Computed values

[DFT-PBEsol] LaPdCuZn (R3m), -2.4% biaxial strain in the (11-20) plane (remark: doubtful): E_strained − E_unstrained = 9.052 meV atom⁻¹
[DFT (LDA)] trigonal Mg2Pd3Ga (P-3m1, trigonal): V/N = 14.6 Å^3/atom
[DFT-r2SCAN] hexagonal Mg4IrPtSi2 (P-6m2, hexagonal), at the lattice parameters of Mg4IrPtAl2: basal-plane resistivity due to electron-phonon scattering at 300 K = 6.946 uOhm cm, dimensionless electron–phonon coupling λel-ph = 0.189, electron mean free path at 300 K = 22.71 nm
[DFT-PBEsol] rhombohedral MoAu4 (R-3m, rhombohedral): lowest ω_opt(Γ) (< 0 if imaginary) = 32.09 1/cm
[DFT-PBEsol] wurtz-stannite Ag2CdSiS4, -1.2% (010) biaxial strain (remark: without LO-TO splitting): highest phonon wavenumber at q = 0 (without LO–TO splitting) = 517 1/cm
[PET-OMat-S (machine-learned potential)] monoclinic Ta3Ge5As (C2, monoclinic): heat of formation = -0.21 eV/atom
[DFT-HSE06] monoclinic Cd4SeTe3 (Pm, monoclinic), -0.5% (001) biaxial strain: V/N = 33.5 Å^3/atom
[DFT-PBEsol] monoclinic In4O5Te (C2/m, monoclinic): lowest ω_opt(Γ) (< 0 if imaginary) = -83.22 1/cm
[r2SCAN+D3(BJ)] rhombohedral Sb2Se2Te (R-3m, rhombohedral), -3% uniaxial deformation along [11-20], cell otherwise fixed: average distance from each atom to its closest neighbor = 2.845 Å, shortest Sb–neighbor distance in the first coordination shell = 2.776 Å, longest Sb–X distance (X = first-shell neighbor) = 3.122 Å
[HSE06+D3(BJ)] trigonal ZrSnPt3Se10 (P3m1, trigonal): bulk modulus = 59 GPa
[DFT-r2SCAN] HfGaS (P4/nmm): lattice constant a = 3.560 Å, c lattice constant = 8.230 Å, density = 8.924 g cm⁻³, average distance from each atom to its closest neighbor = 2.605 Å
[MACE-MPA-0 (machine-learned potential)] rhombohedral La2Rh3Pt (R-3m, rhombohedral): isotropic shear modulus μ (Hill approximation) = 36.45 GPa, polycrystalline Young's modulus (Hill) = 100.2 GPa, c11 = 195.9 GPa, c12 = 113.1 GPa, c13 = 100.7 GPa, c33 = 186.9 GPa
[DFT-r2SCAN] monoclinic Be2Sn2P3As (C2, monoclinic), -1.2% (001) biaxial strain (remark: doubtful): total (electronic + ionic) dielectric constant = 12.1
[DFT-HSE06] orthorhombic AlWN3 (Ama2, orthorhombic): calculated smallest valence-to-conduction band gap at the same k-point = 2.961 eV
[DFT-r2SCAN] orthorhombic Pb4GeSn3 (Amm2, orthorhombic), -0.8% (010) biaxial strain (remark: without LO-TO splitting): highest phonon wavenumber at q = 0 (without LO–TO splitting) = 191 1/cm
[DFT-r2SCAN] NiAuTe (F-43m): lowest ω_opt(Γ) (< 0 if imaginary) = 92.26 1/cm
[PET-MAD-S 1.6 (machine-learned potential)] Zr3C2P (P63/mmc): isotropic shear modulus μ (Hill approximation) = 127.5 GPa, polycrystalline Young's modulus (Hill) = 307.4 GPa, c11 = 319.0 GPa, c12 = 87.64 GPa, c13 = 104.2 GPa, c33 = 337.8 GPa
[PET-OMat-S+D3(BJ) (machine-learned potential)] monoclinic TiS2Br2 (C2/m, monoclinic): bulk modulus = 24 GPa
[MACE-MPA-0 (machine-learned potential)] cubic Hf3MoCN3 (Pm-3m, cubic) (remark: without LO-TO splitting): highest phonon wavenumber at q = 0 (without LO–TO splitting) = 490 1/cm
[DFT-PBEsol] BaScAuTe3 (Cmcm) (remark: without LO-TO splitting): highest phonon wavenumber at q = 0 (without LO–TO splitting) = 205 1/cm
[SevenNet-0+D3(BJ) (machine-learned potential)] monoclinic SrZnGa2O5 (C2, monoclinic): V/N = 13.1 Å^3/atom
[MS2] rhombohedral LiNbO2 (R3m, rhombohedral): calculated band-gap energy = 1.83 eV
[DFT-HSE06] tetragonal YRu2SiP (I4mm, tetragonal): V/N = 15.8 Å^3/atom
[DFT-r2SCAN] tetragonal Zn4SeS2Te (I-4, tetragonal), -1% (100) biaxial strain: E_strained − E_unstrained = 1.201 meV atom⁻¹, avg. in-plane stress (+ = tension) = -0.870 GPa
[DFT-PBEsol] rhombohedral NaFeO3 (R-3, rhombohedral): lowest ω_opt(Γ) (< 0 if imaginary) = 183.0 1/cm
[DFT-r2SCAN] tetragonal SrNiSi (P4/nmm, tetragonal), +1% (001) biaxial strain: V/N = 23.8 Å^3/atom
[HISS+SOC] orthorhombic BaAuAgSn2 (F222, orthorhombic): calculated band-gap energy = 0.00 eV
[N12] monoclinic FeAsTe (P21/c, monoclinic), -3% uniaxial deformation along [010], cell otherwise fixed: E_strained − E_unstrained = 17.02 meV atom⁻¹, axial stress under uniaxial loading (tensile positive) = -10.86 GPa
[r2SCAN+D3(BJ)-ATM] orthorhombic K2Li2SnTe4 (Fmm2, orthorhombic): conduction-band effective mass = 0.48 m0
[DFT-HSE06] tetragonal Rb2GaH5 (I4mm, tetragonal), at the lattice parameters of Rb2AuH5: calculated smallest valence-to-conduction band gap at the same k-point = 2.150 eV
[PBEsol+SOC] monoclinic V4Cr2N3 (C2, monoclinic), at the lattice parameters of Nb2V4N3: average DOS within approximately ±0.2 eV of the Fermi level = 0.949 states/eV per atom, largest local magnetic moment (spin contribution) = 0.912 μ_B, largest magnitude of the atomic orbital moment μL = 0.005 μ_B
[DFT-PBEsol] tetragonal AlAs (P42/mnm, tetragonal): calculated band-gap energy = 1.30 eV [lab value: AlAs (phase not stated): band gap = 2.24 eV (4 K)]